Calculated properties

Formula; Symmetry; System; Functional; Remark; Result
ordered Hg₀.₅Zn₀.₅Se; Cm, monoclinic; -; r²SCAN with spin–orbit coupling; The undoped crystal's own electrons and holes change the coefficient by 10 μV/K or more up to 10¹⁸ per cm³ at 600 K and up to 10¹⁹ at 900 K, and the second set's often at heavier doping and lower temperature too. Those values, of which some even have their sign reversed, hang on the gap, and on giving electrons and holes the same relaxation time. r2SCAN usually makes a gap too narrow. HSE06 gives these bands a gap of 0.84 eV; "undoped conductivity over relaxation time (best conducting, 300 K) 0.0019 ×10¹⁸ per Ω m s; undoped conductivity over relaxation time (best conducting, 600 K) 0.13 ×10¹⁸ per Ω m s; undoped conductivity over relaxation time (best conducting, 900 K) 0.65 ×10¹⁸ per Ω m s; undoped conductivity over relaxation time (second, 300 K) 0.0015 ×10¹⁸ per Ω m s; undoped conductivity over relaxation time (second, 600 K) 0.11 ×10¹⁸ per Ω m s; undoped conductivity over relaxation time (second, 900 K) 0.57 ×10¹⁸ per Ω m s"
Cu₂Ba₃Rb₂Sb₂S₁₀; C2/m, monoclinic; -; r²SCAN and r²SCAN+rVV10; -; static permittivity 12
PdK₄P₂S₈; P1̄, triclinic; -; r²SCAN+rVV10 and r²SCAN; -; "strongest infrared line 557 cm-1; strongest infrared line's intensity 1413 km/mol; total infrared intensity 3693 km/mol; highest polar longitudinal frequency 625 cm-1"
FrNbV2O8; P-3m1; -; r²SCAN+U; -; "vibrational free energy (50 K) 67 meV/atom; vibrational free energy (100 K) 63 meV/atom; vibrational free energy (200 K) 49 meV/atom; vibrational free energy (298 K) 27 meV/atom; vibrational free energy (600 K) -75 meV/atom; vibrational free energy (1000 K) -265 meV/atom"
ordered Mg₀.₅Zn₀.₅Te; I4̄2d, tetragonal; -; r²SCAN+rVV10; -; "highest mode slope 7.7 cm-1/GPa; highest mode Gruneisen parameter 1.31; least Gruneisen parameter of modes from 50 cm-1 -2.0; bulk modulus 45 GPa"
Cu3CrS4; P-43m; at 600 K; r2SCAN; -; "frequency below which heat is carried (50%) 33 cm-1; frequency below which heat is carried (90%) 65 cm-1"
Sc₂GeO₅; C2/c, monoclinic; -; r2SCAN; -; "mean phonon frequency (Sc) 291 cm-1; mean phonon frequency (Ge) 299 cm-1; mean phonon frequency (O) 459 cm-1"
KSbO₃; R3̄, rhombohedral; -; r2SCAN; -; "mean phonon frequency (K) 147 cm-1; mean phonon frequency (Sb) 234 cm-1; mean phonon frequency (O) 452 cm-1"